Computed values

Calculations on BaSn in Pm-3m with r²SCAN yield a crystallographic density Dx of 5.57 g/cm3, an E_coh of 3.27 eV atom⁻¹ and a DOS(EF) of 0.621 per eV per atom.
With r²SCAN, we obtain for Mg3TiO5 in P3 a crystallographic density Dx of 3.74 g/cm3, a formation energy with respect to competing phases of 58 meV atom⁻¹ and an E_coh of 5.73 eV atom⁻¹.
With r2SCAN+U, we obtain for Ca2VO4 in Cmce a crystallographic density Dx of 3.90 g/cm3 and a formation energy with respect to competing phases of 12 meV atom⁻¹.
Calculations on FeGa2Sn in I-4 with r²SCAN yield a crystallographic density Dx of 6.68 g/cm3, a formation energy with respect to competing phases of 82 meV atom⁻¹, an E_coh of 3.40 eV atom⁻¹ and a DOS(EF) of 0.30 per eV per atom.